Computed values

CsNaZrS3 in Cmcm, #63 by r²SCAN+rVV10 -> nearest-neighbour bond length d(Zr–S) 2.34 angstrom, nearest-neighbour bond length d(Na–S) 2.70 angstrom, nearest-neighbour bond length d(Cs–S) 3.54 angstrom
Ca5Ni3 in I4/mcm by r²SCAN -> shortest Ni–Ni bond length 2.27 angstrom, nearest-neighbour bond length d(Ca–Ni) 2.97 angstrom
La3Y2In3 in Immm, #71 by r²SCAN -> nearest-neighbour bond length d(Y–In) 3.17 angstrom, nearest-neighbour bond length d(La–In) 3.41 angstrom
YSc5Al4 in P4/mmm by r²SCAN -> nearest-neighbour bond length d(Sc–Al) 2.92 angstrom, shortest Y–Y bond length 3.38 angstrom
Na8As2Po in Immm, #71 by r²SCAN+rVV10 -> shortest Na–Na bond length 2.91 angstrom, nearest-neighbour bond length d(Na–As) 2.97 angstrom, nearest-neighbour bond length d(Na–Po) 3.22 angstrom
C30H40N2O2S4 in P-1, #2 by r²SCAN+rVV10 -> nearest-neighbour bond length d(C–H) 1.08 angstrom, nearest-neighbour bond length d(C–O) 1.23 angstrom, nearest-neighbour bond length d(C–N) 1.38 angstrom, shortest C–C bond length 1.39 angstrom, nearest-neighbour bond length d(C–S) 1.72 angstrom
Er7C2NI12 in P-1, #2 by r²SCAN+rVV10 -> shortest C–C bond length 1.43 angstrom, nearest-neighbour bond length d(Er–N) 2.13 angstrom, nearest-neighbour bond length d(Er–C) 2.18 angstrom, nearest-neighbour bond length d(Er–I) 2.92 angstrom
Zr3IrPt2Zn3 in P-62m, #189 by r²SCAN -> nearest-neighbour bond length d(Ir–Zn) 2.61 angstrom, nearest-neighbour bond length d(Pt–Zn) 2.66 angstrom, nearest-neighbour bond length d(Zr–Ir) 2.81 angstrom
MgZn2Mn3O8 in P1, #1 by r²SCAN+U -> nearest-neighbour bond length d(Mn–O) 1.89 angstrom, nearest-neighbour bond length d(Zn–O) 1.91 angstrom, nearest-neighbour bond length d(Mg–O) 2.03 angstrom
La10Ge3Sb3 in P-62m, #189 by r²SCAN -> nearest-neighbour bond length d(La–Ge) 3.15 angstrom, nearest-neighbour bond length d(La–Sb) 3.20 angstrom, shortest La–La bond length 3.22 angstrom
SrLaCo2Si2 in P4mm by r²SCAN -> nearest-neighbour bond length d(Co–Si) 2.25 angstrom, nearest-neighbour bond length d(La–Si) 3.07 angstrom, nearest-neighbour bond length d(Sr–Si) 3.17 angstrom
Ca2Au3In in Fmmm, #69 by r²SCAN -> nearest-neighbour bond length d(Au–In) 2.72 angstrom, nearest-neighbour bond length d(Ca–Au) 3.23 angstrom
YCoGa3 in Pnma by r²SCAN -> nearest-neighbour bond length d(Co–Ga) 2.34 angstrom, nearest-neighbour bond length d(Y–Ga) 2.95 angstrom
Sc4GeTe4 in C2/m, #12 by r²SCAN+rVV10 -> nearest-neighbour bond length d(Sc–Ge) 2.75 angstrom, nearest-neighbour bond length d(Sc–Te) 2.88 angstrom
ScTi2PtN in I4/mcm, #140 by r²SCAN -> nearest-neighbour bond length d(Ti–N) 2.09 angstrom, nearest-neighbour bond length d(Sc–N) 2.20 angstrom, nearest-neighbour bond length d(Ti–Pt) 2.67 angstrom
Ti3Rh4Cu in P4/mmm, #123 by r²SCAN -> nearest-neighbour bond length d(Ti–Rh) 2.62 angstrom, nearest-neighbour bond length d(Rh–Cu) 2.65 angstrom
MnPd6Pt2 in C2/m, #12 by r²SCAN -> nearest-neighbour bond length d(Mn–Pd) 2.72 angstrom, nearest-neighbour bond length d(Pd–Pt) 2.73 angstrom, shortest Pd–Pd bond length 2.75 angstrom
SrCaAl in Cmcm, #63 by r²SCAN -> shortest Al–Al bond length 2.67 angstrom, nearest-neighbour bond length d(Ca–Al) 3.24 angstrom, nearest-neighbour bond length d(Sr–Al) 3.48 angstrom
Cs2Ag2GeS4 in Fddd, #70 by r²SCAN+rVV10 -> nearest-neighbour bond length d(Ge–S) 2.24 angstrom, nearest-neighbour bond length d(Ag–S) 2.37 angstrom, nearest-neighbour bond length d(Cs–S) 3.49 angstrom
Fe3InGe2 in P6/mmm by r²SCAN -> nearest-neighbour bond length d(Fe–Ge) 2.49 angstrom, nearest-neighbour bond length d(Fe–In) 2.60 angstrom
YRhP in P2_13, #198 by r²SCAN -> nearest-neighbour bond length d(Rh–P) 2.27 angstrom, nearest-neighbour bond length d(Y–P) 2.87 angstrom
CsCr(CO3)2 in R-3, #148 by r²SCAN+U -> nearest-neighbour bond length d(C–O) 1.28 angstrom, nearest-neighbour bond length d(Cr–O) 1.99 angstrom, nearest-neighbour bond length d(Cs–O) 3.03 angstrom
Zr4SnC3 in P6_3/mmc, #194 by r²SCAN -> nearest-neighbour bond length d(Zr–C) 2.26 angstrom, nearest-neighbour bond length d(Zr–Sn) 3.11 angstrom
HfMoSi in Pnma, #62 by r²SCAN -> nearest-neighbour bond length d(Mo–Si) 2.50 angstrom, nearest-neighbour bond length d(Hf–Si) 2.73 angstrom